Computed values

(101) face of alpha-cristobalite SiO$_2$ carrying 4.9 hydroxyls per square nanometre as single silanols, surface O atom (bonded to H and Si, and to Al of the adsorbate; donating an H bond to O; level with the adsorbate-free surface's top heavy atom) beside the adsorbed product of the step O-AlMe(OiPr)* + O3 → O-Al(OiPr)(CH2-OOOH)* (earlier: AlMe2(OiPr) monomer binds at O-H and loses Me as CH4), coverage 0.61 × 10¹⁴ cm⁻²; r²SCAN on r²SCAN+rVV10 geometries (remark: the product may have lower forms); Bader charge on O in the ground state: -1.55 e; final-state partial charge on O from Bader analysis, including the charge of the core hole: -0.90 e
hydroxyl-covered monoclinic HfO$_2$($\bar{1}$11) with OH densities of 2.3 nm⁻² (terminal) and 2.3 nm⁻² (bridging), O atom (in C9H24HfN3O3; bonded to H and O; donating an H bond to O) of the adsorbed product of the step O-Hf(NEtMe)3* + O3 → O-Hf(NEtMe)2(NMeCHMe-OOOH)* (earlier: Hf(NEtMe)4 binds at O-H and loses NEtMe as HNEtMe), coverage 0.76 × 10¹⁴ cm⁻²; r²SCAN on r²SCAN+rVV10 geometries (remark: the product may have lower forms); Bader charge on O in the ground state: -0.57 e
bare a-Al$_2$O$_3$, surface O atom (bonded to 3 Al; 3.2 Å below the adsorbate-free surface's top heavy atom) beside reacted H2O (split into OH (on Al) and H (on O)), coverage 0.90 × 10¹⁴ cm⁻²; r²SCAN on r²SCAN+rVV10 geometries (remark: one small patch, and a learned potential made the glass; other products may be lower); Bader charge on O in the ground state: -1.68 e; final-state partial charge on O from Bader analysis, including the charge of the core hole: -0.97 e
bare amorphous InGaZnO4, surface O atom (bonded to 2 Zn, and to Si of the adsorbate; 0.6 Å below the adsorbate-free surface's top heavy atom) beside reacted Si(OEt)4 (split into C6H15O3Si (on O and Zn) and C2H5O (on Zn)), coverage 0.86 per nm²; r²SCAN on r²SCAN+rVV10 geometries (remark: one small patch, and a learned potential made the glass; other products may be lower); Bader charge on O in the ground state: -1.47 e; final-state partial charge on O from Bader analysis, including the charge of the core hole: -0.87 e
2H-WSe$_2$, oxygen substituting for selenium neighboring a vacant selenium site, 2H polytype, at the measured lattice, charge 0, atom: O with 3 W at 2.05 Å, part of the defect; r2SCAN; ground-state Bader charge of O: -1.09 e
quartz-type GeO$_2$, magnesium substituting for germanium, q = -2; r2SCAN; Bader effective charge of an individual O atom at a distance of 4.1 Å from the defect center: -1.26 e
HfZrO4 (Pc), W on Hf's site next to interstitial O, polar orthorhombic phase, Hf and Zr in alternate (001) planes, charge +2, on the O site with 2 Zr at 2.04 to 2.16 Å and 1 Hf at 2.13 Å; r2SCAN; O Bader charge (mean of 2 atoms, 3.8 Å from defect centre): -1.29 e; Bader effective charge of an individual Hf atom at a distance of 3.9 Å from the defect center: 2.67 e